DFT results

Calculations on La3ZnIn2 (P4/mmm) with DFT (LDA) yield a cell volume per atom of 27 Å3/atom.